First-principles data

Task: estimate the ωB97X-D3(BJ) result for the gas-phase protolysis of the scandium complex Sc(N(CH3)2)3 by N2H4 to give Sc(N(CH3)2)2(NH2NH) + HN(CH3)2.
Answer: Sc-N distance (new bond, first product) 2.02 Å, Mayer bond order between the newly bonded Sc and N atoms in the first product 1.11, Hirshfeld charge of Sc in the first product 0.63 e, length of the newly formed H–N bond in the second product 1.01 Å and Mayer bond order of the second product's new hydrogen–nitrogen bond 0.98